Calculations on Hf5Ge3 (I4/mcm) with r2SCAN yield a mass density of 12.23 g/cm³, an energy above the convex hull of competing phases of 61 meV/atom, a cohesive energy of the solid of 6.11 eV/atom and a total density of states (TDOS) at EF of 0.48 per eV per atom. With r2SCAN, we obtain for 2H-BaNiO3 (P63/mmc) a mass density of 6.13 g/cm³, an energy above the convex hull of competing phases of -106 meV/atom and a cohesive energy of the solid of 5.00 eV/atom. With r2SCAN, we obtain for Sc8Se3S4 (C2/m) a mass density of 4.07 g/cm³, an energy above the convex hull of competing phases of 71 meV/atom, a cohesive energy of the solid of 5.27 eV/atom and a total density of states (TDOS) at EF of 0.45 per eV per atom. Calculations on Sr3Mg6In5 (Immm) with r2SCAN yield a mass density of 4.26 g/cm³, an energy above the convex hull of competing phases of 4 meV/atom, a cohesive energy of the solid of 2.33 eV/atom and a total density of states (TDOS) at EF of 0.50 per eV per atom. Calculations on SrSe3 (Aea2) with r2SCAN+rVV10 yield a mass density of 4.76 g/cm³, an energy above the convex hull of competing phases of 53 meV/atom and a cohesive energy of the solid of 3.65 eV/atom. Calculations on HfOS (P213) with r2SCAN yield a mass density of 8.21 g/cm³, an energy above the convex hull of competing phases of -4 meV/atom and a cohesive energy of the solid of 6.86 eV/atom. With r2SCAN+rVV10, we obtain for Cu2CdSiSe3S (Cm) a mass density of 5.25 g/cm³, an energy above the convex hull of competing phases of 8 meV/atom and a cohesive energy of the solid of 3.69 eV/atom. Calculations on SmI3·9H2O (Pmmn) with HSE06+D3 yield a mass density of 2.91 g/cm³ and an energy above the convex hull of competing phases of -24 meV/atom. With r2SCAN+U, we obtain for quadruple perovskite YbCu3Mn4O12 a mass density of 6.76 g/cm³, an energy above the convex hull of competing phases of 14 meV/atom and a total density of states (TDOS) at EF of 0.31 per eV per atom. Calculations on Pt3Pb2Te2 (Pmmn) with r2SCAN yield a mass density of 11.71 g/cm³, a cohesive energy of the solid of 4.23 eV/atom and a total density of states (TDOS) at EF of 0.24 per eV per atom. With r2SCAN, we obtain for MnFe2Sn3 (Cmmm) a mass density of 7.70 g/cm³, an energy above the convex hull of competing phases of 43 meV/atom, a cohesive energy of the solid of 3.68 eV/atom and a total density of states (TDOS) at EF of 0.61 per eV per atom. Calculations on KSH (P21/m) with r2SCAN yield a mass density of 1.73 g/cm³, an energy above the convex hull of competing phases of -170 meV/atom and a cohesive energy of the solid of 2.96 eV/atom. In the lab, KSH (rhombohedral, R-3m) shows a density of 1.69 g/cm³ (directly measured, not from X-rays).